| compound | case | measured | method | remark | electron affinity (EA) [eV] |
|---|---|---|---|---|---|
| rhombohedral Bi2Te3 | freestanding sheet, 1 layer | Bi2Te3 (R-3m): electron affinity 5.2 eV | r2SCAN+rVV10 | - | 4.3 |
| ordered GeAs0.5P0.5 | substitutional silicon on the arsenic site (site 3 of 3) in a sheet, 11.1% Si | - | PBE | doubtful | 5.0 |